First-principles data

| Crystal | Method | Interfacial distance [Å] |
|---|---|---|
| Os (0001) on a Ta3N5 (011) substrate | r²SCAN+rVV10 | 1.40 |